First-principles data

When tetragonal P42/nmc ZrO2 with C substituting 6.25% of the cations (zero stress, one Zr30C2O64 special quasirandom structure (SQS)) is calculated with r2SCAN+rVV10 (remark: the tetragonal cell is distorted, and is tetragonal only on average), the Z*(C), mean is 2.61 e, the Z*(Zr), mean is 5.37 e and the Z*(O), mean is -2.60 e.